Mo2C (space group Pbcn), S migration by the interstitial mechanism, at rest S takes a site of C and pushes that atom out
functional: PBEsol on rescaled r2SCAN geometries
remark: not checked against measurements; the lowest interstitial has a host atom off its site, which may take a high barrier to reach; in the undisturbed crystal it would dissolve less, bind to vacancies more strongly and perhaps move faster; reaching this path from the most stable site may cost more
diffusion barrier in the (010) plane without zero-point correction: 2.52 eV
energy barrier to diffusion parallel to the (010) plane with zero-point vibrational energy from r2SCAN: 2.50 eV

Ge atom dissolved interstitially in amorphous Zr2Al2O7, +3 charge state, Fermi level at the middle of the gap, averaged over supercells using the most stable site in each
functional: PBEsol on r2SCAN geometries
remark: not checked against measurements; a learned potential made the glass
solution energy relative to bulk Ge: 1.76 eV
solution energy referenced to the isolated Ge atom: -2.39 eV

single-silanol-terminated (101) surface of α-cristobalite SiO2 with a hydroxyl density of 4.9 nm⁻², etch step (*O)SiCl3 + HCl(g) → *OH + SiCl4(g) (HCl breaking the last Si-O back bond; once the site has reacted with 2 HCl), cell area 1.63 nm²
functional: r2SCAN+rVV10
highest occupied level of the slab relative to the vacuum level before reaction: -8.18 eV
slab LUMO energy vs. vacuum before the reaction step: -1.56 eV
top of the slab's occupied states relative to vacuum at the end of the step, with any evolved gas removed: -8.15 eV
slab LUMO energy vs. vacuum after reaction, with any gas-phase product removed: -1.52 eV

wurtzite ZnO (space group P63mc), Pd on Zn's site, charge -1, spin 1/2, about Cs symmetry, nucleus: O with 4 Zn at 1.96 to 1.99 Å, 3.25 Å from the atom with the most spin
functional: HSE06
isotropic ¹⁷O hyperfine constant A_iso: -5.32 MHz
A_dip(¹⁷O) (A∥ = A_iso + 2A_dip): -1.25 MHz
¹⁷O C_Q: 0.28 MHz
EFG asymmetry (V_xx − V_yy)/V_zz: 0.16
Voronoi atomic spin population ρ: 0.008 electrons
N_s↑ − N_s↓ in the atom's PAW sphere: 0.001 electrons